dissociative electron attachment to gas-phase TeF$_{6}$ yielding F⁻ and TeF$_{5}$ | CCSD(T)//ωB97X-D3(BJ) (remark: not checked against measurements) | thermochemical threshold E$_{th}$(0 K): 1.22 eV
4H polytype of SiC (P6₃mc) with zinc substituted for 2.78% of its silicon atoms (1.3×10²¹ dopants per cm³), ordered neutral h-site dopants, 4 C neighbors, undoped-host lattice (r2SCAN), site sym. 3m, w/o SOC | TASK on r2SCAN geometries (remark: not checked against measurements; another form is close in energy, and other methods may prefer it; its carriers are neither clearly free nor bound; the valence band edge is ill-defined) | dopant-induced shift ΔE of the lowest-lying sublevel of the majority-spin valence-band edge: -0.301 eV | majority-spin VB edge spectral weight in the lowest split component: 36 % | shift of the second-lowest majority-spin VBM-derived level upon doping: 0.199 eV | spectral weight of the second-lowest VBM-derived level (majority spin): 61 %
(-111) facet of monoclinic HfO$_{2}$ with an added HBr loading of 0.8 per nm² on the formerly bare surface, recoil ejection of OH from the surface, one run with OH recoiling as a unit at an initial 7.527 eV along the outward normal, bound to the surface by 2 O–Hf bonds, its O starting 1.11 Å below the uppermost atom, 1.31 nm² supercell at 0 K | r2SCAN molecular dynamics | z(69.89 fs) − z(0) for OH: 3.53 angstrom
bare Pt(111) substrate, ordered monolayer of the phosphonic acid C4H11O3P (R-PO(OH)2 → RPO3H* + ½ H2, R = butyl) | r2SCAN+rVV10 on rev-vdW-DF2 geometries (remark: not checked against measurements; a small difference, which magnifies errors) | reaction energy ΔE$_{r}$ per molecule inserted into the monolayer (from 3.75 to 4.28 molecules/nm², negative if downhill): -0.9 eV
aqueous cleavage of the Si-N bond of the silicon oxynitride cluster model Si(OSiH$_{3}$)$_{2}$(NH$_{2}$)-NHSiH$_{3}$ by HF with H$_{3}$PO$_{4}$, associative mechanism, 3 additional explicit waters, preformed etchant complex at 1 mol/L | LC-ωPBE-D3(BJ)/SMD//B3LYP-D4 (remark: this method missed its lab check; in ωB97M-V/SMD it lies below a neighboring minimum, so is no barrier from that side) | free energy of the sixth TS referenced to infinitely separated reactants (H transfer) at 25 °C: -50.5 kJ mol⁻¹
amorphous Ga-Zn mixed oxide with a molar Ga-to-Zn ratio of 5:1, O atom (bonded to 3 Ga; 3.57 Å from the defect) at interstitial H (charge +1; as a hydroxyl; nearest metals Ga at 2.3 Å, Zn at 2.3 Å, Ga at 2.7 Å, Ga at 3.0 Å and Ga at 3.6 Å) | r²SCAN (remark: such values missed their lab check; a learned potential made the glass) | ¹⁷O NMR quadrupolar coupling parameter C_Q: 5.65 MHz | EFG asymmetry parameter η: 0.21
Ru(acac)2 adsorbed on Al-terminated RuAl(100) precovered with 13.6 O per nm², 1.61 nm² cell, acac: acetylacetonate | RPBE//rev-vdW-DF2 (remark: the same calculation in rev-vdW-DF2 missed its lab check on clean surfaces; the surface itself rearranges; the layer rearranges into a lower form than its reference; an adsorbed state may be short-lived; the layer has a lower arrangement that the search missed; the search may have missed a lower arrangement of the layer; may include a further rebuilding of the surface; the clean surface was searched harder than the layer) | adsorption energy penalty vs. the clean surface (positive = weaker binding): 3.50 eV
H$_{2}$S/zb-ZnS(110) (one molecule per top-layer Zn, 1/3 dissociated into SH and H), band of the S-H stretch of weakly hydrogen-bonded SH2 bonded to Zn (the 2nd highest in wavenumber of 3 such; one mode per cell) at the reacting site before the step S-H* + SiMe3(NMe2) → S-SiMe3* + HNMe2, in-plane cell area of 1.2 nm² | r2SCAN+rVV10 | wave number (harmonic): 2395 cm^-1 | vibrational wavenumber in the harmonic approximation with hydrogen exchanged for deuterium: 1721 cm^-1
Co4 supported on trimethylsilylated α-cristobalite SiO$_{2}$(101) with OSiMe3 and OH surface densities of 2.4 and 2.4 nm⁻², respectively, no reaction with the surface | rev-vdW-DF2 (remark: the same calculation in r2SCAN+rVV10 missed its lab check; may include a change of the surface itself; an atom lies within the surface; rests on an intact structure that is metastable against reacting with the surface; the flat form isn't level) | heaped or upright minus flat-lying energy difference: -0.72 eV
anatase TiO$_{2}$ co-doped with 1 Gd on Ti and 1 F on O sites per 16 formula units, lowest-energy config. found, stress = 0, SG Pm, ideal anatase axes a ≤ b | r2SCAN+rVV10 (remark: not checked against measurements; functionals give different space groups; the cell is polar, so this may be a frozen ferroelectric's response; includes local shifts around the defects) | point-charge polarization with formal ionic charges: 2.2 μC/cm²
the gas-phase abstraction Ni(tmeda)Cl2 + NH2 → Ni(CH3N(CH3)CH2CHN(CH3)CH3)Cl2 + NH3, tmeda: tetramethylethylenediamine | ωB97X-D3(BJ) (remark: spin-contaminated) | activation entropy at 298 K and 1 bar relative to the separated reactants on the doublet surface: -154.4 J/(mol K) | zero-point vibrational energy contribution to the enthalpy of activation from separated reactants along the doublet path: 2.5 kJ mol⁻¹
cubic Si in Fd-3m, Bi on Si's site at the perfect 60° dislocation, Burgers vector 1/2⟨110⟩, line along ⟨110⟩, glide plane (111), core structure: glide set, with a 5/7 ring and its core atoms paired along the line, one defect per 15.4 Å of line | r²SCAN | nearest-neighbor distance of Bi at the dislocation core, charge state +1: 2.66 angstrom | net atomic charge of Bi at the dislocation core from Löwdin population analysis, charge state +1: 0.26 e | core-centre distance of the minimum-energy site, charge +1: 3.7 angstrom | excess Voronoi volume of its most stable site in the clean dislocation core, for charge state +1: 13.2 %
amorphous In-Ga oxide (In:Ga = 1:2), O atom (bonded to 2 In and 1 Ga at 1.83 to 2.16 Å), defect-free, quenched sample 6 | r2SCAN with semicore states (remark: such values missed their lab check; a learned potential made the glass) | ¹⁷O NMR quadrupolar coupling parameter C_Q: 4.08 MHz
H_i near the Si$_{3}$N$_{4}$/GaN interface, both polar faces of GaN, 2.3 Å inside GaN from interface 1, where its (0001) Ga face meets Si$_{3}$N$_{4}$, bonds to 1 N in charge state +1 and to 2 Ga in charge state -1 | HSE (remark: one site in one model) | total spin magnetization in charge state -1: 0.00 Bohr magnetons | length of the shortest bond formed by the H atom, with Ga, charge state -1: 1.698 angstrom | net atomic charge on the H atom from IAO population analysis, charge state -1: -0.23 e
amorphous In-Zn mixed oxide with a molar In-to-Zn ratio of 1:2, O atom (bonded to 4 Zn; 3.41 Å from the defect) at an O vacancy (charge 0; the missing O was bonded to 2 In and 2 Zn; nearest metals Zn at 1.7 Å, In at 2.1 Å, In at 2.1 Å, Zn at 2.7 Å and Zn at 3.3 Å) | r²SCAN (remark: such values missed their lab check; a learned potential made the glass; it may ionize in a larger cell; the sign means little, as η is near 1) | ¹⁷O NMR quadrupolar coupling parameter C_Q: -3.20 MHz | EFG asymmetry parameter η: 0.90
adsorbate-free Mo(110), band of the C-C stretch of CH bonded to two C and Ru (the lower in wavenumber of 2 such; one mode per cell) at the reacting site after the step RuCp2 → Ru(C5H5)* + C5H5*, in-plane cell area of 1.1 nm² | rev-vdW-DF2 (remark: such values missed their lab check in r2SCAN+rVV10; the product may have lower forms) | wave number (harmonic): 1105 cm^-1